DFT results

With PBEsol, we obtain for a (110)-oriented Ca$_2$PtAs$_2$ surface in C2/m (7.9 Å slab) a DOS within ~0.2 eV of E$_F$ of 0.487 states/eV per atom.
With HSE06, we obtain for a (10$\bar{1}$0)-oriented Pd$_2$Ag$_7$ surface in P$\bar{3}$1m (8.5 Å slab) (remark: doubtful) a DOS within ~0.2 eV of E$_F$ of 0.291 states/eV per atom.